triclinic Pb7Bi4Te13 (P-1) (temperature: 600, bands: hse06, carriers: electrons, doping: 19) was studied in strained cells' levels (r2SCAN, without spin-orbit coupling), where its electrons' deformation potential equals 1.7 eV.
Within strained cells' levels (r2SCAN, without spin-orbit coupling), tetragonal ordered Hg0.5Cd0.5AsP (P41) (temperature: 600, bands: hse06, carriers: electrons, doping: 19) is found to have an electrons' deformation potential of 4.6 eV.